First-principles data

At the DFT (PBE) level, bcc Ti shows a density of states within about 0.2 eV of the Fermi energy of 2.147 states/eV per atom and a mean Fermi speed of 3.094 10⁵ m/s.